First-principles data

MgV3O7(110) (No. 62) (O-terminated, with V and 2 O beneath, from the bulk band edges) was studied in DFT-HSE06, where its valence band maximum below the vacuum level equals 7.22 eV.
LiBaSb(0001) (No. 194) (terminated by half a plane of Ba, with LiSb beneath, from the bulk band edges) was studied in DFT-HSE06 (remark: The ionisation energy lies outside the usual range, so it may be wrong), where its valence band maximum below the vacuum level equals 1.73 eV.
Within DFT-r2SCAN, the (010) surface of Dy3GaS6 (Cmc21) (ending in 2 S over S, from the bulk band edges) (remark: 4f levels left out) is found to have a valence band maximum below the vacuum level of 7.16 eV.
Within DFT-HSE06, the (101) surface of MgBeSi2P4 (I-4) (ending in half a plane of Mg over P and Si, from the bulk band edges) is found to have a valence band maximum below the vacuum level of 5.79 eV.
Within DFT-HSE06, the (001) surface of Cs2U2O7 (C2/m) (ending in Cs over O, from the bulk band edges) is found to have a valence band maximum below the vacuum level of 4.98 eV.
Within DFT-HSE06, the (10-1) surface of C6H12N2O6P2Zn2 (P21/c) (ending in H over half a plane of C, N and OH, from the bulk band edges) is found to have a valence band maximum below the vacuum level of 7.15 eV.
Within DFT-HSE06, the (001) surface of CuIn3P2Te2 (P-4m2) (ending in half a plane of Cu over Te, from the bulk band edges) is found to have a valence band maximum below the vacuum level of 5.04 eV.
Mg2Zn3SeS4(001) (No. 119) (terminated by half a plane of Zn, with S, Zn, S and Mg beneath, from the bulk band edges) was studied in DFT-r2SCAN, where its valence band maximum below the vacuum level equals 6.22 eV.
Within DFT-r2SCAN, SnGe3O8(011) (No. 71) (terminated by 2 O, with 2 Ge beneath, from the bulk band edges) is found to have a valence band maximum below the vacuum level of 8.48 eV.
MgPtAu2O4(001) (No. 10) (terminated by 2 Au, with 2 O beneath, from the bulk band edges) was studied in DFT-HSE06, where its valence band maximum below the vacuum level equals 5.16 eV.
Ca6Te5Se(010) (No. 12) (Ca2Te2-terminated, with Ca2TeSe beneath, from the bulk band edges) was studied in r2SCAN+rVV10, where its valence band maximum below the vacuum level equals 5.04 eV.
Within DFT-HSE06, Mg2(BO3)F(110) (No. 62) (terminated by half a plane of O2F2, with Mg beneath, from the bulk band edges) is found to have a valence band maximum below the vacuum level of 7.05 eV.
The (100) surface of cubic BaZrO3 (Pm-3m) (ending in ZrO2 over BaO, from the bulk band edges) was studied in DFT-r2SCAN, where its valence band maximum below the vacuum level equals 5.64 eV.
C8H8Br2CoN2S2(10-1) (No. 15) (Br-terminated, with 2 H beneath, from the bulk band edges) was studied in DFT-HSE06, where its valence band maximum below the vacuum level equals 6.93 eV.
Within DFT-HSE06, C4H8CuN4O8(11-1) (No. 15) (terminated by O (out of HO3), with N, H, O, HO2 (out of HO3) and H beneath, from the bulk band edges) is found to have a valence band maximum below the vacuum level of 8.21 eV.
The (110) surface of PtN2 (Pa-3) (ending in PtN2 (out of Pt2N2) over N, from the bulk band edges) was studied in DFT-HSE06, where its valence band maximum below the vacuum level equals 5.53 eV.